Simulation summary

r2SCAN+rVV10 run on (111) surface of silicon with every outermost atom terminated by a single hydrogen atom, etch step (*Si)SiI3 + HF(g) → *SiH + SiI3F(g) (HF breaking the last Si-Si back bond), cell area 1.15 nm² (remark: its k-points omit Γ, so the gap may be too wide) finished: highest occupied level of the slab (before the step, relative to vacuum) = -5.29 eV, lowest unoccupied level of the slab (before the step, relative to vacuum) = -3.86 eV, highest occupied level of the slab (after the step, with any gaseous product gone, relative to vacuum) = -5.05 eV